First-principles data

- Zr2HfN3(001) in I4/mmm: r2SCAN+rVV10 E_surf 1.88 J/m^2